Computed values

Compound; Space group; Theory; Result
Ni3VSb2(PO4)6; R3; r2SCAN+U; separation of the two highest valence bands in the VBM spin channel 0.27 eV
HgRhF6; R-3; r²SCAN; separation of the two highest valence bands in the VBM spin channel 0.00 eV
CsPaV2O7; P4/mmm; r²SCAN; separation of the two highest valence bands in the VBM spin channel 0.11 eV
RbBeCrS3; Cmcm; r²SCAN; separation of the two highest valence bands in the VBM spin channel 0.01 eV
Sr2NiRhO5; Cc; r2SCAN+U; separation of the two highest valence bands in the VBM spin channel 0.07 eV
K2NpW3O12; R-3m; r²SCAN; separation of the two highest valence bands in the VBM spin channel 0.02 eV
Rb2MnHf2Se6; C2/m; r2SCAN+rVV10; separation of the two highest valence bands in the VBM spin channel 0.06 eV
Na2TlCeBr6; R3; r2SCAN+U; "separation of the two highest valence bands in the VBM spin channel 0.80 eV; separation of the valence-band edges of the two spin channels 0.79 eV"
CmBS3; Pna21; r²SCAN; separation of the two highest valence bands in the VBM spin channel 0.00 eV
Sr8RhSi2O14; C2; r²SCAN; separation of the two highest valence bands in the VBM spin channel 0.03 eV
ThCr2Si2-type TlCo2Se2; -; r²SCAN; separation of the two highest valence bands in the VBM spin channel 0.14 eV
RbBa2IrO4; I4/mmm; r²SCAN; separation of the two highest valence bands in the VBM spin channel 0.33 eV